DFT results

## Al2LaBa2P4 (C2/m, #12)
r²SCAN+rVV10 results
lightness (L*): 61
a* value: 1
b*: -3
C*: 3

## Al6Y2La (P6/mmm, #191)
r2SCAN results
ε1 at 633 nm: 4.6
imaginary part of the dielectric function at 633 nm: 25

## La4SiSe2S (P2/m, #10)
r²SCAN+rVV10 results
volume per atom: 28.1 A^3/atom

## La8SiAs3Te4 (R-3m, #166)
r²SCAN+rVV10 results
mean net atomic charge of La from Bader analysis: 1.58 e
mean net atomic charge of Si from Bader analysis: -1.94 e
mean net atomic charge of As from Bader analysis: -1.79 e
mean net atomic charge of Te from Bader analysis: -1.34 e

## AuNb4Ta5 (P4/mmm, #123)
r2SCAN results
mean atoms-in-molecules (AIM) basin volume for Ta: 18.0 Å^3
mean atoms-in-molecules (AIM) basin volume for Nb: 17.0 Å^3
mean atoms-in-molecules (AIM) basin volume for Au: 21.7 Å^3

## Al2Ba2Sb3 (C2/m, #12)
HSE06 results
calculated electronic band gap Eg with SOC included: 0.00 eV

## Ga7Cu3Se12 (Cm, #8)
r2SCAN results
E_form: -0.60 eV per atom

## InMn4Nb (F-43m, #216)
r2SCAN results
net spin moment: 0.00 Bohr magnetons per atom

## SrSeO3 (P21/c, #14)
r2SCAN results
E_hull: 5 meV per atom
E_coh per atom: 4.62 eV per atom
crystallographic density Dx: 4.45 g/cm³

## Sr2Ti2O5 (P4/mmm)
HSE06 results
highest Ti on-site moment magnitude within atom-centered spheres: 0.25 μB

## RuBa3O7 (P4/mbm, #127)
HSE06 + spin-orbit coupling results
electron effective mass along the lightest direction: 1.6 m_e
largest principal electron effective mass: 3.4 m_e
n-type DOS effective mass: 1.9 m_e
Nc at 300 K: 6.5e+19 cm⁻³
hole effective mass mp*: 1.7 m_e
hole effective mass along the lightest direction: 1.5 m_e

## Tl5Nd3 (Cmcm, #63)
r2SCAN results
density of states at the Fermi level with spin-orbit coupling: 0.50 per eV per atom